Calculations on single Co atom on unsupported 1H-phase MoSe2 monolayer with one substitutional O at an upper-face Se site with RPBE on r²SCAN+rVV10 geometries (remark: the same calculation in r2SCAN+rVV10 missed its lab check) yield a −ΔE_ads at the most stable site, relative to the free atom of 1.32 eV, a saddle-point energy for passing through, measured from the free-atom limit of 0.13 eV, an energy change from an adatom on the pristine sheet to the most stable site of 0.26 eV and an energy difference between the penetration transition state and an adatom on the pristine sheet, positive if the transition state is higher of 1.71 eV.
With DLPNO-CCSD(T)/CBS//B3LYP-D4 plus ωB97M-V/SMD solvation, we obtain for the aqueous cleavage of the Si-Si bond of SiH(OSiH3)(SiH3)-SiH3 (a cluster model of silicon's native oxide) by F⁻ (associative attack at 1 molar etchant, with 3 more water molecules included explicitly) (remark: this method missed its lab check; no saddle was found, so a constrained structure stands in for it) a free energy of the Si–F bond-forming transition state TS1 relative to the isolated reactants at 25 °C of 52.4 kJ/mol, a G_rel of the second TS (Si–Si bond rupture, 25 °C, zero at the isolated reactants) of 69.2 kJ/mol and a relative Gibbs energy of the third transition state (Si-O bond formation, 25 °C, separated reactants = 0) of 73.9 kJ/mol.
With DFT (PBEsol), we obtain for migration of the Mo interstitial in monoclinic HfO2 in P2_1/c (path: the lowest for long-range travel along one line, charge +2) (remark: a rival form or path lies close; the supercell may bias an open shell's anisotropy; not checked against measurements) a biaxial strain sensitivity of the activation energy for migration, (001) plane, tension positive of -167 meV/% and a strain derivative of the migration barrier for uniaxial stress along [100] (tensile strain positive) of -107 meV/%.
With rev-vdW-DF2, we obtain for the reaction AlH(dmap)* → Al(dmap)* + H* on Cu(111) (dmap: 1-dimethylamino-2-propoxide) (remark: this method missed its lab check) a barrier height from the adsorbed reactant to the transition state of 0.07 eV.
With rev-vdW-DF2, we obtain for the reaction Ti(C2H5)CpCl2* + H* → TiCpCl2* + C2H6* on Al-terminated Al3Ti(110) (remark: the barrier may be far too high, as the path may not begin at the reactant's lowest pose; the path may not begin at the reactant's pose) a length of the breaking Ti-C bond in the transition state of 2.37 Å, a length of the forming C-H bond in the transition state of 1.58 Å, an imaginary frequency of the transition state (magnitude, rigid slab) of 890 1/cm, a total net Bader charge of the adsorbed species in the TS geometry of -1.19 e and a ZPE correction to the forward barrier of 0.07 eV.
With r²SCAN+rVV10, we obtain for SiH2I2 adsorbed on a full inhibitor layer of aniline (bound by aniline → C6H6N* + ½ H2; 2.0 per nm²) on clean W(110) surface (in-plane cell area 1.48 nm²) (remark: not checked against measurements) a molecular adsorption energy (negative if bound) of -3.26 eV.
Calculations on the gas-phase reaction SnCl3(NiPr2) → SnCl3(NHiPr) + propene with ωB97M(2)//PBE0-D3(BJ) (remark: not checked against measurements) yield a reaction enthalpy change, ΔH_rxn (298 K) of 70.0 kJ/mol.
With rev-vdW-DF2//r²SCAN+rVV10, we obtain for the reaction [C2H5O]* + Hf(MeCp)2Me(OMe) → Me* + [C2H5O]Hf(MeCp)2(OMe) (Hf(MeCp)2Me(OMe) = methoxo(methyl)bis(methylcyclopentadienyl)hafnium) at a full inhibitor layer of ethanol (bound by EtOH → C2H5O* + ½ H2; 5.7 per nm²), less one molecule per cell, on clean Ru(0001) surface (in-plane cell area 1.57 nm²) (remark: not checked against measurements; the separated products may be too high) a ΔEr for non-interacting reactants going to non-interacting products of 0.30 eV.
Calculations on a free-standing (-111) film of 5 cation layers cut from monoclinic (P21/c) Hf0.5Zr0.5O2 (Hf and Zr in alternate planes, with 2 × (O replaced by NH) on each face per 44 Å² cell) with PBEsol on r²SCAN+rVV10 geometries (remark: not checked against measurements; sensitive to the arrangement of H) yield an absolute vacuum-level difference between the two surfaces of 0.02 eV.
With PBE0-D3(BJ)//ωB97X-D3(BJ), we obtain for the gas-phase dissociative ionization e⁻ + Ru(CO)3(py) → Ru(CO)3⁺ + pyridine + 2 e⁻ (py: pyridine) (remark: not checked against measurements) a reaction threshold energy from thermochemistry at 0 K of 9.10 eV.
Calculations on the reaction Ti(HN(CH3)2)Cp(NH)* → TiCp(NH)* + HN(CH3)2* on N/Ti-terminated TiN(100) with r²SCAN+rVV10//rev-vdW-DF2 (remark: the same calculation in rev-vdW-DF2 missed its lab check; no saddle, as the path falls straight to the products) yield a proposed-path barrier height above the adsorbed initial state of 0.20 eV.
Calculations on Zn on Si's site next to interstitial Na in diamond cubic Si in Fd-3m (in its lowest form at each charge) with DD-r²SCAN yield a relaxation volume of the defect with charge 0 of 16.6 Å3, a lower bound over defect orientations of the formation energy change per unit tensile biaxial strain in the (001) plane, defect charge 0 of -137 meV/%, a (dE_f/dε_∥)_max over orientations, (001) biaxial strain, tension positive, q = 0 of -126 meV/%, a strain sensitivity of the defect formation energy under [110] uniaxial tensile stress, signed minimum over orientations (q = 0) of -84 meV/% and a rate of change of the formation energy with uniaxial-stress tensile strain along [110], q = 0, highest value over orientations of -34 meV/%.